| Compound | Case | Method | Remark | Result |
|---|---|---|---|---|
| Cl transport along the coincidence interface of Mo(110) with TaN(0001) of WC type, N-terminated | 15:14 surface unit cells, twist angle 0.4°, in-plane strain in TaN of 1.4% and -0.7% | DFT-r2SCAN | this method missed its lab check; an idealized interface | activation energy for migration of the Cl–vacancy pair on Mo sites along [-111] 3.60 eV; activation energy for migration of the Cl–vacancy pair on Mo sites along [1-12] 2.01 eV; E_m of the Cl interstitial/interstitialcy along [-111] 2.88 eV; E_m of the Cl interstitial/interstitialcy along [1-12] 1.83 eV |
| Cl diffusion along the coincidence interface of Mo(110) with Si-terminated 3C-SiC(111) | matched at 6:5 surface cells, rotated by 19.5°, SiC strained by 2.3% and 0.2% | DFT-r2SCAN | this method missed its lab check; an idealized interface | activation energy for migration of the Cl–vacancy pair on Mo sites along [-111] 2.78 eV; E_m of the Cl interstitial/interstitialcy along [-111] 1.57 eV; E_m of the Cl interstitial/interstitialcy along [1-12] 2.04 eV |